{"formula": "otherwise clean Si(001)-(2×1) surface", "case": "reaction SnH3* → SnH2* + H* (decomposition of an adsorbed fragment; the group's H moves to a surface Si atom that is three or more bonds from its site, and its Sn atom bonds to a surface Si atom that is two bonds from its site) at the two atoms of one dimer (Si-SnH3 and Si-H), 2.36 nm² simulation cell", "xc": "transition-state theory on RPBE//r2SCAN+rVV10", "remark": "r2SCAN+rVV10 missed its lab check on barriers; a state with two lone dangling bonds may have a lower, spin-polarized form", "lg(k/s⁻¹) at 400 °C": 9.4, "lg(k/s⁻¹) at 600 °C": 9.9, "lg(k/s⁻¹) at 800 °C": 10.3, "lg(k/s⁻¹) at 1000 °C": 10.6}
{"formula": "theta-Al2O3", "sg": "C2/m, #12", "case": "complex of a F substitutional on O and H at an interstitial site, charge +1, spin 1/2, on the O site with 3 Al at a mean 1.83 Å, about C1 symmetry, nucleus: H with 1 O at 1.44 Å, part of the defect and with the most spin", "xc": "PBEsol on HSE06 geometries", "remark": "this charge is never the stable one", "isotropic hyperfine constant a of the ¹H nucleus [MHz]": 709, "¹H dipolar hyperfine coupling T (A∥ = a_iso + 2T) [MHz]": 11.0, "N↑ − N↓ in the atom's Voronoi cell [electrons]": 0.470}
{"formula": "Ge", "case": "complex of In at a substitutional site and a Ge vacancy, most stable configuration of each charge state", "xc": "r2SCAN", "remark": "the spin is unsure", "trap level E_t − E_v (-1/-2) [eV]": 0.30, "pressure derivative of the (-1/-2) level position above the valence-band maximum [meV/GPa]": 9, "d(E_C − E_T)/dp, -1/-2 level [meV/GPa]": 37}
{"formula": "alpha-quartz SiO2", "sg": "P3221, #154", "case": "complex of an Al substitutional on Si and a Sn substitutional on Si, charge +1, spin 1, about C1 symmetry, nucleus: Si with 4 O at 1.59 to 1.68 Å, 4.39 Å from the atom with the most spin", "xc": "r2SCAN on HSE06 geometries", "remark": "HSE06, which gave the structure, may spread the hole too far", "N↑ − N↓ in the atom's Voronoi cell [electrons]": -0.014}
{"formula": "hydroxylated monoclinic HfO2(-111), with 2.3 terminal OH and 2.3 bridging OH per nm², after 4.6 exchanges per nm² of OH for Cl", "case": "one impact of a neutral 25 eV Ar atom, incident along the normal, on a line that passes 0.71 Å from Cl 1.5 Å above the top and 0.86 Å from Hf 0.8 Å below the top, slab at 0 K", "xc": "r2SCAN molecular dynamics", "remark": "not checked against measurements; one trajectory, not a mean", "kinetic energy of the scattered Ar [eV]": 4.67, "energy ratio E_1/E_0 of the scattered Ar projectile [%]": 18.7, "exit angle of the scattered Ar from the surface normal [°]": 41, "Ar scattering angle on reflection (0 = undeflected) [°]": 139, "energy along the normal that the Cl ejected from the front lacks to escape [eV]": 0.34, "lateral kinetic energy of the Cl ejected from the front (as it comes clear) [eV]": 1.56}
{"formula": "reaction Ir(EtCp)(cod)* → Ir(cyclo[CCH2CH2CHCHCH2CH2CH])(EtCp)* + H* on Ir(211) precovered with 7.7 O per nm²", "case": "1.82 nm² cell, cod: 1,5-cyclooctadiene", "xc": "harmonic transition-state theory on r2SCAN+rVV10//rev-vdW-DF2", "remark": "the same calculation in rev-vdW-DF2 missed its lab check on clean surfaces' barriers; the barrier may be too high, as the path starts above the reactants' lowest state; may be too fast, as any rise to the separated fragments isn't counted", "decadic logarithm of the forward rate coefficient in s⁻¹ at 200 °C": -4.8, "decadic logarithm of the forward rate coefficient in s⁻¹ at 300 °C": -1.6, "decadic logarithm of the forward rate coefficient in s⁻¹ at 400 °C": 0.7}
{"formula": "bare Cu(111) surface", "case": "C atom (bonded to 3 H and C; one of 2 alike) of intact adsorbed 3-hexyne, adsorbate coverage of 0.67 per nm²", "xc": "r2SCAN ΔSCF on r2SCAN+rVV10 geometries", "remark": "not checked against measurements", "core-level C 1s binding-energy shift (relative to C bonded to 3 H and C in gaseous hexyne, after adding the adsorbate-free surface's work function) [eV]": -1.21, "initial-state part of the C 1s shift (relative to C bonded to 3 H and C in gaseous hexyne, after adding the adsorbate-free surface's work function) [eV]": 0.83, "final-state (screening) part of the C 1s shift (relative to C bonded to 3 H and C in gaseous hexyne, after adding the adsorbate-free surface's work function) [eV]": -2.04}
{"formula": "gaseous V(NHMe)4", "case": "name: tetrakis(methylamido)vanadium", "xc": "ωB97M-V without VV10//ωB97X-D3(BJ)", "magnitude of the dipole moment [D]": 0.01}
{"formula": "bare (0001) surface of θ-TaN ending in an Ta layer", "case": "ordered monolayer of the phosphonic acid C18H39O3P (R-PO(OH)2 → RPO3H* + ½ H2, R = octadecyl), 3.36 molecules/nm², 1 per cell", "xc": "optB88-vdW on rev-vdW-DF2 geometries", "remark": "this kind of calculation missed its lab check; such changes were mostly too negative; noisy by about 0.05 eV; a packing that reacted further is lower, so the layer may not last", "ΔWF upon coating [eV]": -3.01}
{"formula": "AbA CaC AbA CaC AbA BcB-stacked 6-layer MoS2", "case": "anion positions in capital letters, lowest atomic plane first", "xc": "optB86b-vdW", "remark": "not checked against measurements", "lattice constant a (taken from the isolated layer and kept fixed) [Å]": 3.161, "potential step (top vacuum minus bottom vacuum) [mV]": -59.4, "2D sheet polarization normal to the plane (positive toward the top) [pC/m]": -0.526}
{"formula": "product complex for the gas-phase abstraction reaction Ti(CH3)Cl3 + SiCl3 → Ti(CH3)Cl2 + SiCl4", "case": "spin-1/2 state", "xc": "r2SCAN-D4//ωB97X-D3(BJ)", "remark": "not checked against measurements", "ΔH(298 K) relative to separated reactants [kJ mol⁻¹]": -25.1}
{"formula": "gaseous SiFBrI2", "case": "name: bromofluorodiiodosilane", "xc": "G0W0@ωB97X-D3(BJ)//ωB97X-D3(BJ)", "IE of occupied level 1, numbered from the top with degenerate levels merged [eV]": 10.1, "IE of occupied level 2, numbered from the top with degenerate levels merged [eV]": 10.3, "IE of occupied level 3, numbered from the top with degenerate levels merged [eV]": 10.6, "IE of occupied level 4, numbered from the top with degenerate levels merged [eV]": 10.9, "IE of occupied level 5, numbered from the top with degenerate levels merged [eV]": 11.3, "IE of occupied level 6, numbered from the top with degenerate levels merged [eV]": 11.8}
{"formula": "AlN", "case": "complex of a Hf substitutional on Al and a Zr substitutional on Al, most stable configuration of each charge state", "xc": "r2SCAN", "remark": "not checked against measurements", "P_min (q = 0), lowest principal value of the elastic dipole tensor P_ij (P > 0 for expansion) [eV]": 12.4, "intermediate principal elastic dipole component, charge 0 (sign convention: positive = expansive) [eV]": 29.3, "largest principal value of the elastic dipole tensor in charge state 0 (positive for lattice expansion) [eV]": 30.4}
{"formula": "WSi2", "sg": "I4/mmm, #139", "case": "suspended 2 nm diameter [110]-oriented nanowire, 106-atom W36Si70 repeat unit", "xc": "PBEsol on rescaled r2SCAN geometries", "remark": "this method missed its lab check on elements' work functions", "work function [eV]": 4.47}
{"formula": "WC", "sg": "P-6m2", "case": "WC-type structure, in biaxial tension in (11-20), equal strains in the plane, free along its normal", "xc": "r2SCAN", "true stress averaged over the two in-plane directions at ε_biax = 0.8% [GPa]": 7.26, "true stress averaged over the two in-plane directions at ε_biax = 2% [GPa]": 17.6, "true stress averaged over the two in-plane directions at ε_biax = 4% [GPa]": 32.7, "true stress averaged over the two in-plane directions at ε_biax = 6% [GPa]": 45.2, "true stress averaged over the two in-plane directions at ε_biax = 8% [GPa]": 55.1, "true stress averaged over the two in-plane directions at ε_biax = 10% [GPa]": 62.3}
{"formula": "ZrSiO4", "sg": "I41/amd, #141", "case": "Ge substitutional on Zr", "xc": "DD-RSH-CAM", "minimum Ge–O interatomic distance in charge state +2 [Å]": 1.84, "Ge dopant offset from the lattice site at q = +2 [Å]": 0.52, "minimum Ge–O interatomic distance in charge state 0 [Å]": 1.90, "Ge dopant offset from the lattice site at q = 0 [Å]": 0.39, "minimum Ge–O interatomic distance in charge state -2 [Å]": 2.26, "Ge dopant offset from the lattice site at q = -2 [Å]": 0.01}
{"formula": "encounter complex for gas-phase conversion of CuI and SiCl4 into CuCl and SiCl3I by ligand exchange", "case": "spin multiplicity 1", "xc": "ωB97X-D3(BJ)", "entropy with respect to the infinitely separated reactants (298 K, 1 bar) [J/(mol K)]": -129.0, "overall charge on the first reactant's atoms by Hirshfeld (stockholder) partitioning [e]": -0.21}
{"formula": "an O vacancy near the interface of SiO2 on the polar faces of 4H-SiC", "case": "3.5 Å into the amorphous SiO2 from interface 1, the Si face, (0001), of 4H-SiC against SiO2, total charge 0, reaction: Si-Si + HF → Si-F + H-Si", "xc": "RPBE", "remark": "one path at one site in one model; only one step of a longer route, starting from an intermediate; not checked against measurements", "energy of the initial state with respect to the neutral site plus free HF [eV]": 0.84, "apparent reaction barrier measured from the isolated neutral site and gaseous HF [eV]": 1.61, "final-state energy on the reaction path, measured from the unreacted neutral site and isolated HF [eV]": -1.26}
{"formula": "elementary step SiBr2CH3* → CH3* + SiBr2* over silicon-terminated ZrSi2(021) indexed with c < a < b", "xc": "r2SCAN+rVV10//rev-vdW-DF2", "remark": "the same calculation in rev-vdW-DF2 missed its lab check", "energy barrier for the surface reaction from the adsorbed initial state [eV]": 1.63}
{"formula": "SiH3N(CH3)2 on NiSi(111) (Ni/Si termination) precovered by N,N′-dimethylacetamidinate at 1.9 per nm²", "case": "1.54 nm² cell, Me-amd: N,N'-dimethylacetamidinate", "xc": "rev-vdW-DF2", "remark": "the search may have missed a lower arrangement of the layer; a rough estimate, and no saddle", "E_pen through the adlayer (relative to the gas phase) [eV]": 0.12}
{"formula": "gaseous Hf(NMe2)(OEt)", "case": "name: (dimethylamido)(ethoxo)hafnium", "xc": "binary-encounter-Bethe (BEB) theory on G0W0 levels//ωB97X-D3(BJ)", "remark": "not checked against measurements", "electron-impact total ionization cross section (TICS) at 50 eV [Å²]": 21.7, "electron-impact total ionization cross section (TICS) at 70 eV [Å²]": 22.5, "electron-impact total ionization cross section (TICS) at 100 eV [Å²]": 21.6, "electron-impact total ionization cross section (TICS) at 200 eV [Å²]": 16.9, "electron-impact total ionization cross section (TICS) at 500 eV [Å²]": 9.86, "electron-impact total ionization cross section (TICS) at 1000 eV [Å²]": 5.96}
{"formula": "oxidation of the Si-H bond of Si(OH)3-H by H2O2 in aqueous HCl", "case": "3 additional explicit waters, 1 M preassociated etchant, alternative (not the lowest) path, multistep oxidation", "xc": "DLPNO-CCSD(T)/CBS//B3LYP-D4 plus ωB97M-V/SMD solvation", "remark": "this method missed its lab check", "largest free energy barrier at 25 °C measured from the reactants or any preceding minimum [kJ mol⁻¹]": 111.5}
{"formula": "V_O + F near the interface of o-Hf0.5Zr0.5O2(100) on amorphous Al2O3", "case": "0.0 Å from interface 1 on the amorphous Al2O3 side", "xc": "HISS", "remark": "one site in one model; a lower structure may be missing; not checked against measurements", "binding energy (positive if bound) relative to a free F atom (Fermi level at the VBM of orthorhombic Hf0.5Zr0.5O2) [eV]": 1.94, "binding energy (positive if bound) relative to a free F atom (Fermi level at mid-gap of orthorhombic Hf0.5Zr0.5O2) [eV]": 5.16}
{"formula": "the gas-phase ligand exchange Co(acac)2 + SiH(CH3)3 → CoH(acac) + Si(CH3)3(OC(CH3)(CHC(CH3)(O)))", "case": "acac: acetylacetonate", "xc": "ωB97X-D3(BJ)", "reaction entropy change ΔS at 298 K and a pressure of 1 bar [J/(mol K)]": 41.8, "ZPE correction to ΔH_rxn [kJ mol⁻¹]": -6.1}
{"formula": "Ru", "sg": "P63/mmc, #194", "case": "As randomly substituted for Ru, concentration of 3.1 per 100 host sites, no thermal vibrations, isotropic average", "xc": "PBEsol + Kubo-Greenwood", "residual (zero-temperature) resistivity [uOhm cm]": 26.6, "specific residual resistivity of the defects ρ_0/c [μΩ cm per % of sites]": 8.5}
{"formula": "zincblende Si0.5Ge0.5", "sg": "F-43m, #216", "case": "complex of a B substitutional on Si and the Si vacancy, ordered alloy, total magnetic moment 1 μB for q = 0 and 2 μB for q = -1", "xc": "HISS", "remark": "the spin is unsure; such barriers missed their lab check, and real ones can be far lower", "electron capture barrier from Marcus theory (initial charge state 0) [eV]": 0.93, "Marcus barrier for valence-band hole capture by the -1 charge state [eV]": 0.36}
{"formula": "rutile SnO2", "case": "As substitutional on O, 1×10²⁰ cm⁻³ defects in the +3 charge state, As displaced on relaxation into an interstitial–vacancy-like pair, without phonon–carrier scattering", "xc": "r2SCAN + T-matrix and Boltzmann transport", "remark": "this method missed its lab check on dopants that give free carriers; the defect's scattering is probably a little low", "phonon thermal conductivity normal to the c-axis at 300 K [W/(m·K)]": 18.5, "phonon thermal conductivity parallel to the c-axis at T = 300 K [W/(m·K)]": 27.1}
{"formula": "the aqueous cleavage of the Ti-O bond of Ti(OH)2F-OTi(OH)3 (a cluster model of TiO2) by H2O2 (keeping its O-O bond)", "case": "3 further explicit waters, etchant at 1 mol/L, a path on which the metal first binds the new group", "xc": "PBE0-D3(BJ)/SMD//B3LYP-D4", "remark": "this method missed its lab check; includes the metal's uptake of water; the metal may hold too few waters; forms with a further bridge, which can be much lower, were left out", "G_rel of the reactant complex (RC) at 25 °C, with the infinitely separated reactants set to zero [kJ mol⁻¹]": 0.0, "ΔG_TS1 referenced to the separate reactants (Ti–O bond making and H transfer, T = 25 °C) [kJ mol⁻¹]": 18.5, "ΔG of the first intermediate (bond unbroken, new non-aqua ligand on the metal) vs. separated reactants at 25 °C [kJ mol⁻¹]": -19.2, "free energy of the hydrogen-transfer transition state TS2 with respect to the isolated reactants at 25 °C [kJ mol⁻¹]": -19.0, "relative free energy of the bond-intact second intermediate bearing a new non-aqua ligand on the metal (25 °C, sum of isolated reactants set to zero) [kJ mol⁻¹]": -39.2, "free energy of the third activated complex (H transfer) relative to the sum of the individual reactant free energies at 25 °C [kJ mol⁻¹]": -12.9}
{"formula": "H interstitial near the amorphous SiO2/monolayer MoS2 interface", "case": "at a depth of 0.4 Å inside the single-layer MoS2 measured from interface 1, with 1 O bond(s) in the +1 charge state and 1 S bond(s) in the -1 charge state", "xc": "r2SCAN+rVV10", "remark": "one site in one model; includes a wider rearrangement of the stack; its depth differs with its charge; the same calculation in HSE06 missed its lab check", "(+1/0) charge transition level above the VBM of monolayer MoS2 [eV]": 1.49}
{"formula": "Ge–Si bond oxidation reaction between GeH(OH)2-SiH3 (cluster representation of SiGe) and the aqueous H2O2/HCl system", "case": "3 additional explicit water molecules, 1 M preassociated etchant, stepwise oxidation", "xc": "ωB97M-V/SMD//B3LYP-D4", "remark": "this method missed its lab check; the change with temperature is unreliable; ωB97M-V's barriers for Ge and SiGe are far above those from measured etch rates", "largest free energy barrier at 80 °C measured from the reactants or any preceding minimum [kJ mol⁻¹]": 60.2, "log10 of the pseudo-first-order Eyring rate constant per bond in s⁻¹ at 80 °C and 1 mol/L preassociated etchant": 4.0}
{"formula": "the reaction MoBr4* + SiI3* → MoBr3* + SiBrI3* on Mo/Si-terminated tetragonal MoSi2(110)", "xc": "rev-vdW-DF2", "remark": "this method puts whole depositions too far uphill", "reaction energy E_rxn, non-interacting separate adsorbates [eV]": 1.03}
{"formula": "gas-phase ligand exchange Ni(CH2CHCH2)Cp + Ga(CH3)3 → Ni(CH3)Cp + Ga(CH2CHCH2)(CH3)2", "xc": "PBE0-D3(BJ)//ωB97X-D3(BJ)", "remark": "not checked against measurements", "ΔH_rxn at 298 K [kJ mol⁻¹]": 104.1}